Computed values

- Ti3AlN [Pm-3m]: DFT (r2SCAN) G 28 GPa, Young's modulus (Y) 81 GPa
- Nb₃Te₄ [#176]: DFT (r2SCAN) G 39 GPa, Young's modulus (Y) 97 GPa
- Ti4N5 [I4/m]: DFT (r2SCAN) G 168 GPa, Young's modulus (Y) 408 GPa
- L21 Cu₂TiAl: DFT (r2SCAN) G 67 GPa, Young's modulus (Y) 175 GPa
- Cd₄Ga₂O₇ [#194]: DFT (r2SCAN) G 12 GPa, Young's modulus (Y) 35 GPa
- Pt₇AgSb₂ [#139]: DFT (r2SCAN) G 53 GPa, Young's modulus (Y) 146 GPa
- La₃As₂O [#62]: r²SCAN+rVV10 G 39 GPa, Young's modulus (Y) 98 GPa
- Ba₄In₂O [#141]: DFT (r2SCAN) G 18 GPa, Young's modulus (Y) 45 GPa
- Sc₄Hf₃O₁₂ [#2]: DFT (r2SCAN) G 81 GPa, Young's modulus (Y) 214 GPa
- K₄U₅O₁₅(TeO₃)₂ [#2]: DFT (r2SCAN) G 26 GPa, Young's modulus (Y) 63 GPa
- Mn4RuAl5 [Pmmm]: DFT (r2SCAN) G 84 GPa, Young's modulus (Y) 200 GPa
- Mn3N [P6322]: DFT (r2SCAN) G 77 GPa, Young's modulus (Y) 181 GPa
- Y₂Ir₉B₆ [#166]: DFT (r2SCAN) G 134 GPa, Young's modulus (Y) 343 GPa
- Bi₄Te₅S [#166]: r²SCAN+rVV10 G 19 GPa, Young's modulus (Y) 46 GPa
- MgZrO₃ [#161]: DFT (r2SCAN) G 89 GPa, Young's modulus (Y) 226 GPa
- NiAs-type MnSe [P63/mmc]: DFT (r2SCAN) G 33 GPa, Young's modulus (Y) 86 GPa
- Mg2Zn3SeS4 [Cmc21]: DFT (r2SCAN) G 27 GPa, Young's modulus (Y) 72 GPa
- YBiSe₃ [#160]: DFT (r2SCAN) G 16 GPa, Young's modulus (Y) 39 GPa
- In7Te10 [R32]: r²SCAN+rVV10 G 12 GPa, Young's modulus (Y) 30 GPa
- Mg₂Ru₃O₈ [#12]: DFT (r2SCAN) G 45 GPa, Young's modulus (Y) 123 GPa
- Zn₄Te₃Se [#160]: DFT (r2SCAN) G 26 GPa, Young's modulus (Y) 67 GPa
- Fe₂MoAl [#225]: DFT (r2SCAN) G 94 GPa, Young's modulus (Y) 236 GPa
- Ba₂Zn₃As₂O₂ [#139]: DFT (r2SCAN) G 43 GPa, Young's modulus (Y) 108 GPa
- Ti4NbGe3 [I4/mcm]: DFT (r2SCAN) G 73 GPa, Young's modulus (Y) 187 GPa
- Mg2Ir2Ge [Immm]: DFT (r2SCAN) G 56 GPa, Young's modulus (Y) 148 GPa
- HfNbInC [#164]: DFT (r2SCAN) G 106 GPa, Young's modulus (Y) 258 GPa
- NbSb3O7 [P-1]: r²SCAN+rVV10 G 23 GPa, Young's modulus (Y) 57 GPa
- Bi₂Sn₂S₅ [#164]: r²SCAN+rVV10 G 24 GPa, Young's modulus (Y) 61 GPa
- KMnBr₃ [#62]: r²SCAN+U+rVV10 G 13 GPa, Young's modulus (Y) 33 GPa
- Mg₄ZnIn₃ [#123]: r²SCAN+rVV10 G 21 GPa, Young's modulus (Y) 56 GPa
- ZnMnSnO₄ [#91]: r²SCAN+U G 62 GPa, Young's modulus (Y) 165 GPa
- RuAl₃ [#136]: DFT (r2SCAN) G 73 GPa, Young's modulus (Y) 183 GPa